DFT results

We ran HSE06 on Ca at the Al position complexed with Y at the Al position in AlN (aluminum nitride) (charge +1, spin 1, about Cs symmetry, nucleus: Y with 5 N at 2.13 to 2.96 Å, part of the defect, 4.67 Å from the atom with the most spin) (remark: the isotropic part lacks core polarization) and found that its ⁸⁹Y isotropic hyperfine coupling constant is 0.14 MHz and its ⁸⁹Y uniaxial hyperfine constant (A∥ − a_iso)/2 is -0.06 MHz.

When Tc at the Ge position in argutite (germanium dioxide) (charge 0, spin 3/2, about D2h symmetry, nucleus: O with 3 Ge at 1.88 to 1.91 Å, 3.93 Å from the atom with the most spin, mean of 8 alike) is calculated with HSE06, the principal component of A(¹⁷O) with the smallest absolute value is -0.39 MHz, the intermediate-magnitude principal value of the ¹⁷O hyperfine tensor is -0.42 MHz, the largest-magnitude principal value of the ¹⁷O hyperfine tensor is -1.17 MHz and the core-polarization contribution to the ¹⁷O isotropic hyperfine coupling constant is 0.08 MHz.

We ran LAK on r2SCAN geometries on a Ga atom (bonded to 4 O; 3.76 Å from the defect) at an O vacancy holding two H (charge +2; as one H on metal and a hydroxyl; the missing O was bonded to 3 Ga; nearest metals Ga at 1.7 Å, Ga at 2.1 Å, Ga at 2.9 Å, Ga at 3.3 Å and Ga at 3.4 Å) in non-crystalline Ga2O3 (remark: such values missed their lab check; a learned potential made the glass) and found that its ⁷¹Ga quadrupolar coupling constant C_Q is -26.4 MHz.

We ran r2SCAN ΔSCF on r2SCAN+rVV10 geometries on a C atom (in C8H13Pt; bonded to 3 H and C) of the adsorbed product of the step Pt(MeCp)Me3 → Pt(MeCp)Me2* + Me* on bare Al(111) surface (at a coverage of 0.91/nm²) (remark: not checked against measurements; the product may have lower forms; the hole is probably overscreened in this small cell; a charge-transfer final state, so the main line may lie higher) and found that its core-level C 1s binding-energy shift (relative to C bonded to 3 H and C in gaseous Pt(MeCp)Me3, after adding the adsorbate-free surface's work function) is -1.14 eV and its final-state (screening) part of the C 1s shift (relative to C bonded to 3 H and C in gaseous Pt(MeCp)Me3, after adding the adsorbate-free surface's work function) is -1.35 eV.

When Pt at the Ti position in antiferrodistortive strontium titanate (charge -1, spin 1/2, about C1 symmetry, nucleus: O with 1 Ti at 1.79 Å, 1 Pt at 2.17 Å and 3 Sr at 2.54 to 2.77 Å, 2.17 Å from the atom with the most spin) is calculated with HSE06 (remark: some of the distortion may be the host's own), the principal component of A(¹⁷O) with the smallest absolute value is -118 MHz, the intermediate-magnitude principal value of the ¹⁷O hyperfine tensor is -118 MHz, the largest-magnitude principal value of the ¹⁷O hyperfine tensor is -167 MHz and the core-polarization contribution to the ¹⁷O isotropic hyperfine coupling constant is 12.4 MHz.

We ran rev-vdW-DF2 on a lone chromium adatom on otherwise adsorbate-free β-Mo2N(001) (remark: the same calculation in r2SCAN+rVV10 missed its lab check on barriers) and found that its activation energy for adatom hopping along the easiest direction is 0.520 eV.

We ran r2SCAN on InP (F-43m) with Sn on 3.12% of the P sites (6.1×10²⁰ cm⁻³) (periodic array of neutral dopants, at the undoped r2SCAN+rVV10 lattice, no spin-orbit coupling) (remark: not checked against measurements; its carriers are neither clearly free nor bound) and found that its supercell magnetic moment per dopant atom is 0.16 μ_B, its Sn magnetic moment is 0.03 μ_B and its magnetization on the sites adjacent to Sn is 0.02 μ_B.

We ran r2SCAN on InN (indium nitride) in P6_3mc, no. 186 (hexagonal wurtzite, tensile loading parallel to [0001], cell otherwise free to deform) (remark: on a k-mesh that may miss the band edges) and found that its calculated band gap at 0% tensile strain is 0.00 eV, its calculated band gap at 1% tensile strain is 0.00 eV, its calculated band gap at 2.5% tensile strain is 0.00 eV, its calculated band gap at 5% tensile strain is 0.00 eV, its calculated band gap at 7.5% tensile strain is 0.00 eV and its calculated band gap at 10% tensile strain is 0.00 eV.

We ran optB88-vdW on rev-vdW-DF2 geometries on an ordered monolayer of the amine C6H7N (R-NH2 → RNH2*, R = phenyl) on clean gold (111) surface (4.58 molecules/nm², 2 per cell) (remark: not checked against measurements; without the herringbone reconstruction; no molecule is bonded to the surface) and found that its ΔE_rxn per molecule (vs uncoated surface + gas, negative if favourable) is -0.97 eV.

We ran HSE06 on Ge at the Zr position complexed with Sr at the Zr position in monoclinic zirconia (charge -1, spin 1/2, about C1 symmetry, nucleus: O with 3 Zr at 2.05 to 2.18 Å, 2.72 Å from the atom with the most spin) (remark: this charge is never the stable one) and found that its principal component of A(¹⁷O) with the smallest absolute value is 0.01 MHz, its intermediate-magnitude principal value of the ¹⁷O hyperfine tensor is -0.05 MHz, its largest-magnitude principal value of the ¹⁷O hyperfine tensor is -7.62 MHz and its core-polarization contribution to the ¹⁷O isotropic hyperfine coupling constant is 1.93 MHz.

When interstitial O atom in the vicinity of the a-ZrO2/a-Al2O3 interface (0.2 Å into the amorphous Al2O3 from interface 2, bonded to 1 Al + 1 O + 2 Zr at charge 0, bonded to 2 Al + 1 Zr at charge -2, Fermi level at the VBM of amorphous ZrO2, against O2 molecules) is calculated with HISS (remark: one site in one model; the defect moves or rebonds away from this site; not converged with the cell's size; its depth differs with its charge; not checked against measurements), the E_form(q = -2) is 5.72 eV.

When Be at the Mg position in MgO (magnesium oxide) (uncharged defect, beryllium relaxed away from the ideal site) is calculated with HSE06 (partly with r2SCAN force constants) + T-matrix (remark: not checked against measurements), the minimum resonant phonon-scattering frequency, sharp or broad, from the phase shifts δ(ω) is 14 THz.

We ran r2SCAN on HSE06 geometries on Ga at the Si position complexed with a missing C atom in 4H-silicon carbide (4H polytype, charge 0, spin 1/2, on the hexagonal site of Si and the quasi-cubic site of C, about Cs symmetry, nucleus: Si with 4 C at 1.88 to 1.89 Å, 3.03 Å from the atom with the most spin, mean of 2 alike) (remark: the isotropic part lacks core polarization) and found that its isotropic hyperfine constant a(²⁹Si) is -24.7 MHz and its b(²⁹Si) (A∥ = a + 2b) is -2.92 MHz.

We ran r2SCAN on the (100) facet of TiSi2 (titanium disilicide) in Cmcm, no. 63 (C49 structure (a < c < b), relaxed 15.9 Å slab in a 1×1 cell, atoms of the cut plane divided between the halves, one face ending in 1 Ti and 1 Si per cell, the other in 1 Ti and 3 Si per cell, face ending in 1 Ti and 1 Si per cell, Si atom 1.71 Å below the outermost atom) (remark: r2SCAN probably overstates the clean faces' magnetism) and found that its out-of-plane displacement Δz from the bulk site (positive outward) is -0.01 angstrom, its displacement parallel to the surface from the ideal bulk site is 0.03 angstrom, its Bader effective charge Q is -0.52 e, its nearest-neighbour Si-Si distance is 2.463 angstrom and its atomic moment μ_at is 0.02 μ_B.

We ran RPBE on rescaled r2SCAN geometries on an unsupported (112) film with a thickness of 2.97 nm, made of Al3Ti (titanium trialuminide) in I4/mmm, no. 139 (D0₂₂ structure, 13 atomic layers) (remark: this method missed its lab check on elements' work functions) and found that its work function Φ is 4.02 eV.

When an O atom (neighbours In at 2.08 Å (which has 4 O), In at 2.10 Å (6 O), In at 2.11 Å (5 O), In at 2.23 Å (6 O); 2.82 Å from the defect) at an O vacancy (charge +2; the missing O was bonded to 4 In; nearest metals In at 2.4 Å, In at 2.6 Å, In at 2.6 Å, In at 2.7 Å and Ga at 3.8 Å) in amorphous In-Ga-Zn oxide (In:Ga:Zn = 3:2:1) (1 eV broadening, energy scale calibrated to ZnO's measured peak) is calculated with r2SCAN with half a core hole (remark: such values missed their lab check; a learned potential made the glass), the E_onset (O K-edge, σ = 0.25 Mb) is 531.56 eV, the absorption-weighted mean photon energy ⟨E⟩ at the O K edge from 528 to 548 eV is 538.92 eV, the E_peak (O K-edge XAS, peak 1 of 3) is 534.1 eV, the E_peak (O K-edge XAS, 2nd of 3 peaks) is 537.1 eV and the O K-edge XAS peak energy E_peak (3rd of 3) is 540.3 eV.

When the vapor-phase conversion of WH(CH3)5 and AlH3 into WH2(CH3)4 and AlH2(CH3) by exchange of ligands is calculated with PBE0-D3(BJ)//ωB97X-D3(BJ) (remark: not checked against measurements), the enthalpy change from reactants to products at 298 K is -55.6 kJ mol⁻¹.

When a Zn atom (bonded to 4 O; 2.73 Å from the defect) at interstitial H (charge +1; as a hydroxyl; nearest metals Zn at 2.4 Å, Zn at 2.4 Å, Zn at 2.5 Å, Zn at 2.5 Å and Zn at 2.7 Å) in amorphous gallium zinc oxide with an atomic Ga:Zn ratio of 1:5 is calculated with r2SCAN (remark: not checked against measurements; a learned potential made the glass; without the cell's charged background, about 0.2 eV higher per unit of positive charge; with the core hole its sign may differ), the initial-state Zn 1s binding energy relative to the average for zinc in the defect-free film is -0.13 eV and the initial-state zinc 1s core-electron binding energy minus that of the same atom without the defect is 0.14 eV.

We ran PBE0-D3(BJ)//ωB97X-D3(BJ) on the reactant complex of the gas-phase protolysis Cu(P(CH3)3)(acac) + CH3OH → Cu(P(CH3)3)(CH3O) + Hacac (singlet; Hacac: acetylacetone (enol), acac: acetylacetonate) (remark: not checked against measurements) and found that its enthalpy change from the free reactants at 298 K is -46.5 kJ mol⁻¹.

When an In atom (bonded to 6 O at 2.05 to 2.48 Å) in amorphous In-Zn oxide (In:Zn = 2:1) (defect-free, quenched sample 3) is calculated with r2SCAN (remark: such values missed their lab check, which had only other elements; a learned potential made the glass), the ¹¹⁵In quadrupole coupling C_Q (eQV_zz/h) is -279 MHz and the electric field gradient asymmetry parameter is 0.17.

When the Ta(CH3O)5 + F → Ta(CH3O)4(HCHO) + HF abstraction transition state in the gas phase (doublet PES) is calculated with ωB97X-D3(BJ), the magnitude of ν_imag is 523 cm⁻¹, the length of the extra tantalum-fluorine bond connecting the two reaction partners is 2.17 angstrom, the MBO(Ta–F) for the additional bond between reactants 1 and 2 is 0.46, the Hirshfeld fragment charge (first reactant) is 0.20 e and the net spin population on the first reactant fragment is 0.90.

We ran r2SCAN-D4/SMD//B3LYP-D4 with no outer waters on the aqueous half-reaction [WO2F2(H2O)2] + H⁺ + e⁻ ⇌ [WOF2(OH)(H2O)2] (remark: the same calculation in ωB97M-V/SMD missed its lab check; the method's mean absolute error on like measurements is 0.26 V) and found that its standard redox potential (vs. SHE) is -0.84 V.

When a trivalent silicon center bonded to one Si and two O atoms near the interface in SiO2-covered Si0.75Ge0.25(110) strained to match Si (1.4 Å into the amorphous SiO2 from interface 1, total charge 0, reaction: Si• + H2 → Si-H + H) is calculated with LC-ωPBE (remark: one path at one site in one model; the same calculation in HSE06 missed its lab check), the E(separated products) − E(separated reactants) is 0.62 eV.

We ran optB88-vdW//rev-vdW-DF2 on W(C6H6)2(ads) on Si-terminated WSi2(112), tetragonal phase (remark: the same calculation in rev-vdW-DF2 missed its lab check on binding energies) and found that its ΔG_ads (harmonic approximation, 200 °C, 10 Pa) is 0.05 eV and its ΔG_ads (harmonic approximation, 300 °C, 10 Pa) is 0.32 eV.

We ran r2SCAN+rVV10 on r2SCAN geometries on one impact of a neutral 25 eV Ar atom on aminated monoclinic HfO2(001), with 3.8 bridging NH2 and 3.8 bridging OH per nm², after adding 3.8 HF per nm² (along the normal, straight-in line passing 0.12 Å from F (z = +0.3 Å) and 1.94 Å from Hf (z = −0.8 Å), z from the top, slab at 0 K, when the projectile feels its largest force) (remark: not checked against measurements; one trajectory, not a mean) and found that its potential energy V (zero for the slab at rest with the projectile far away) is 9.02 eV.

When the ligand transfer Cl* + Zn(C2H5)2 → C2H5* + ZnCl(C2H5), which hands C2H5 to a top La atom (originally bonded to 8 Cl) on (10-10) facet of LaCl3 (in-plane supercell area: 1.96 nm2) is calculated with HSE06-D3(BJ)//r2SCAN+rVV10 (remark: not checked against measurements), the E_ads before reaction (negative = bound) is -0.96 eV, the ΔE_r from isolated reactants to desorbed products is 1.01 eV, the energy of the adsorbed products relative to the separated reactants, before desorption is -0.07 eV and the desorption energy (E_des) of the gas-phase product is 1.08 eV.

When cleavage along the (111) plane of Pt3Ti in Pm-3m, no. 221 (L1₂-ordered) is calculated with r2SCAN (remark: this method missed its lab check; leaves out plastic flow and lattice trapping), the Griffith fracture toughness K_Ic (min. over crack front orientations) is 1.13 MPa m^0.5 and the Griffith fracture toughness K_Ic (max. over crack front orientations) is 1.14 MPa m^0.5.

When a polar o-phase (Pca21) Hf0.5Zr0.5O2 (001) layer between two grounded Si-terminated CoSi2 (001) contacts (8 cation planes thick, ordered alloy, fluorite-type CoSi2 strained to fit the film, abrupt single-domain model, polarization counted from cubic fluorite, with 1/2 F added for each outermost cation at its top interface, polarized toward the top interface, at the interface that the polarization points away from) is calculated with r2SCAN+rVV10 (remark: not checked against measurements; the electrode is strained by up to 5.1%), the area-normalised count of contacts from film oxygen to electrode silicon is 7.6 per nm², the d_min(O_film–Si_electrode) is 1.68 angstrom, the mean contact distance between the film's oxygen and the electrode's silicon atoms is 1.68 angstrom, the area-normalised count of contacts from film zirconium to electrode silicon is 11.4 per nm², the d_min(Zr_film–Si_electrode) is 3.15 angstrom and the mean contact distance between the film's zirconium and the electrode's silicon atoms is 3.31 angstrom.

When the reaction IrO(EtCp)* → IrO* + (EtCp)* on Ir(100) is calculated with optB88-vdW//rev-vdW-DF2 (remark: this method puts whole depositions too far uphill; an adsorbate's ring lies on the surface, and has nearly left its metal), the reaction energy with each species adsorbed separately is -1.33 eV.

When the reaction Ni(tmeda)Cl2* → NiCl2* + tmeda* on Al/Ni-terminated NiAl(110) precovered with 3.0 CH3CH(CH2)CH3 per nm² (1.64 nm² cell, tmeda: tetramethylethylenediamine) is calculated with optB88-vdW//rev-vdW-DF2 (remark: the same calculation in rev-vdW-DF2 missed its lab check on clean surfaces' barriers; the path may rise further; only an estimate, as no saddle converged), the intrinsic activation energy of the surface step, from the adsorbed reactant is 0.67 eV.

When an O atom (bonded to 2 Si at 1.68 Å with an angle of 145°; 3.7 Å from the defect's centre; 2.7 Å into the amorphous Si4O5N2 from the other interface) at interstitial H (charge +1; 4.9 Å into the amorphous Si4O5N2 from the interface) in a stack of Si4O5N2 film on the Si(001) substrate is calculated with HSE06 ΔSCF (remark: atoms' shifts narrowly missed their lab check; one small model of the interface), the XPS binding-energy shift of O 1s from the same atom's defect-free value is 0.47 eV.

When the reaction O-H* + B(OiPr)3 → O-B(OiPr)2* + iPrOH (first ligand exchange) on (0001) surface of α-Al2O3, hydroxylated with 15.3 bridging OH per nm² (computational cell spanning 1.37 nm^2) is calculated with r2SCAN+rVV10, the ZPE correction to the activation energy relative to the adsorbed state is -0.13 eV, the ZPE(TS) − ZPE(separated reactants) is -0.13 eV, the ZPE correction to the pre-reaction adsorption energy is 0.00 eV and the ZPE correction to the reaction energy from separated reactants to separated products is -0.03 eV.